| Formula | Space group | System | Functional | Remark | Result |
|---|---|---|---|---|---|
| TlAuS2 (thallium gold sulfide) | C2/m | - | HSE06 | - | formation energy -0.16 eV per atom |
| Zn3BePoTe3 | R3m | - | r2SCAN+rVV10 | - | formation energy -0.42 eV per atom |
| Hf5Si3N | P63/mcm | (0001)-oriented surface | PBEsol | - | work function 3.49 eV |
| kesterite-type Cu2ZnSiTe4 | - | (110)-oriented surface | r2SCAN | may be polar | surface energy 0.42 J/m² |
| Al2Te2S | Imm2 | - | r2SCAN+rVV10 | - | magnetic moment 0.00 μB per atom |
| Sr3ZnIn8I32 | P1 | - | optB86b-vdW | - | calculated band gap 1.43 eV |
| Cs3BiS3 | P213 | - | r2SCAN | - | shear modulus 6 GPa; Young's modulus 15 GPa |
| Sc2Hf3Ir3Cu2Sn2Sb3 | R3m | - | r2SCAN | - | shear modulus 71 GPa; Young's modulus 182 GPa |